Calculated properties

Formula, Symmetry, Theory, Average electron effective mass [m₀]
Sr2P2S6·10H2O, P-1, r²SCAN+rVV10, 0.89
SnP3O9, P-6c2, r²SCAN, 1.50
Y7FeBr12, P-1, r²SCAN+rVV10, 5.80
NpGeI6, C2/m, r²SCAN+rVV10, 3.40
Tl2SrThCl8, Pmmm, r²SCAN+rVV10, 11.00
Na2DyBiSe4, P2/m, r²SCAN+rVV10, 0.32
NiScTeO6, P42nm, r²SCAN+U, 27.00
RbTlTe5, Cm, r²SCAN+rVV10, 0.15
RaSc2F8, C2/m, r²SCAN, 6.20
AlVW2O8, P2/c, r²SCAN+U, 5.00
CaRuO4F, C2/m, r²SCAN, 4.10
C6H6N2OS2, P21, r²SCAN+rVV10, 14.00
α-PbO2-type MgF2, -, r²SCAN, 0.54
Mn3TeO8, Cmc21, r²SCAN+U, 6.20
SrPbMn2Cl8, I-4m2, r²SCAN+U+rVV10, 1.10
RbBiSnBr6, P312, r²SCAN+rVV10, 0.72